Computed values

Within r²SCAN, a Ru atom occupying a Zr lattice site in zircon-type ZrSiO₄ is found to have a QTAIM charge of the Ru atom with the defect in the +2 charge state of 2.27 e, a QTAIM charge of the Ru atom with the defect in the +1 charge state of 2.21 e, a QTAIM charge of the Ru atom with the defect in the -1 charge state of 1.89 e and a QTAIM charge of the Ru atom with the defect in the -4 charge state of 0.31 e.